First-principles data

Q: What does PBEsol give for Al$_{3}$P$_{2}$As (space group Cm, monoclinic)?
A: The cell volume per atom is 21.3 Å^3/atom.

Task: estimate the PBE+D3(BJ) result for $\mathrm{O_{N}}$ (next to 1 Ge and 2 Si) in GeSi$_{5}$N$_{8}$ (space group I$\bar{4}$, tetragonal) (1 of 16 replaced) (remark: doubtful: it includes the strain energy of another functional's geometry).
Answer: substitution energy E$_{sub}$ -0.08 eV

Task: estimate the PBEsol result for a neutral In vacancy in InGaN2 (space group Pmc21) (32-atom cell).
Answer: mean outward relaxation of the nearest neighbours around the defect 0.162 angstrom and maximum host-atom displacement Δr$_{max}$ 0.234 angstrom

Q: What does PBE give for the (111) bcc tungsten surface (slab thickness = 14.6 Å)?
A: The specific surface energy is 3.49 J/m2.
In the lab, W (Im-3m) shows a mean surface energy of 2.9 J/m².

Task: estimate the HSE06@PBE result for an atomically thin sheet of boron nitride (space group Fmm2, orthorhombic) (1L nanosheet).
Answer: electron affinity (EA) 0.98 eV
As measured, BN (cubic, F-43m) has an electron affinity of -0.3 eV.

Task: estimate the PBE+D3 result for an atomically thin sheet of In$_{2}$GaSe$_{3}$.
Answer: E$_{vac}$ − E$_{VBM}$ 5.77 eV

Q: What does SevenNet-l3i5 (machine-learned potential) give for neutral $\mathrm{O_{i}}$ in Mg$_{2}$GeSiO$_{6}$ (space group R3, rhombohedral) (40-atom cell, μ$_{i}$ = μ$_{i}$(pure element))?
A: The ΔE$_{f}$ is 2.45 eV.

Task: estimate the PBEsol result for Sn$_{2}$SiGeO$_{8}$ (space group Cmmm, orthorhombic).
Answer: cell volume per atom 10.3 Å^3/atom

Task: estimate the r2SCAN result for the (10-10) surface of C14 TaCo2 (space group P63/mmc) (4.1 Å film).
Answer: specific surface energy 3.02 J/m2

Task: estimate the PBE result for the (100) LaFePtSi$_{2}$ surface (space group I$\bar{4}$m2, tetragonal) (slab thickness = 8.2 Å) (remark: doubtful).
Answer: specific surface energy 1.50 J/m2

Task: estimate the HSE06 result for neutral $\mathrm{V_{Mo}}$ in a sheet of MoW$_{2}$S$_{6}$ (supercell size: 36 atoms).
Answer: calculated HOMO-LUMO gap 0.815 eV

Task: estimate the LDA result for neutral $\mathrm{V_{B}}$ in calcite-type gallium borate (space group R$\bar{3}$c, rhombohedral) (40-atom cell, μ$_{i}$ = μ$_{i}$(pure element)) (remark: doubtful: it includes the strain energy of another functional's geometry).
Answer: ΔE$_{f}$ 10.83 eV

Q: What does LDA+U give for $\mathrm{Mn_{Cd}}$ in wurtzite cadmium sulfide (with 25% manganese)?
A: The net spin magnetic moment per cell is 5 Bohr magnetons and the largest local spin magnetic moment μ$_{spin}$ is 4.236 Bohr magnetons.

Task: estimate the MACE-MPA-0 (machine-learned potential) result for MgZnSe2 (space group R-3m).
Answer: Voigt–Reuss–Hill shear modulus 31.27 GPa, E$_{VRH}$ 81.19 GPa, second-order elastic constant C$_{11}$ 113.2 GPa, second-order elastic constant C$_{12}$ 48.11 GPa, second-order elastic constant C$_{13}$ 40.30 GPa and second-order elastic constant C$_{33}$ 119.3 GPa

Task: estimate the PBEsol result for the (0001) alpha-titanium(III) oxide surface (slab thickness = 9.3 Å).
Answer: specific surface energy 1.84 J/m2

Q: What does TPSS give for Ca$_{6}$SnGeO$_{2}$ (space group Fm$\bar{3}$m, cubic)?
A: The cell volume per atom is 21.9 Å^3/atom.